| formula | symmetry | case | theory | remark | result |
|---|---|---|---|---|---|
| BaMg₂Au₃ | P4/mmm | - | PET-OMat-S (machine-learned potential) | - | elastic constant C44 21.20 GPa; VRH Poisson's ratio 0.332; polycrystalline P-wave velocity 2.884 km s⁻¹; polycrystalline transverse sound velocity 1.447 km s⁻¹; Debye temperature ΘD from the average sound velocity 171.6 K |
| AlGaGe2Se2 | P2/m | - | HSE06+D3(BJ) | doubtful: it includes the strain energy of another functional's geometry | mixing enthalpy with respect to R3̄m GaGeSe and R3̄m AlGeSe -3.057 meV per atom |
| Ba₂IrZnO₆ | Fm3̄m | - | r²SCAN | not the ground state | ΔEf -2.00 eV atom⁻¹ |
| Au9Sn | C2/m | (010) surface, 6.2 Å film | PBEsol | - | work function φ 5.02 eV |